Simulation summary

We ran hybrid DFT (HSE06) on a hafnium–nitrogen defect pair (Hf_{La}–N_{O}) in hexagonal La₂O₃ (#164) (charge +1, spin 1/2, on the O site with 6 La at a mean 2.73 Å, about C1 symmetry, nucleus: La with 7 O at 2.35 to 2.85 Å, 4.83 Å from the atom with the most spin) (remark: this charge is never the stable one; the isotropic part lacks core polarization) and found that its isotropic part of the ¹³⁹La hyperfine tensor is 9.53 MHz and its lanthanum-139 axial hyperfine parameter b (with A∥ = a + 2b) is 1.54 MHz.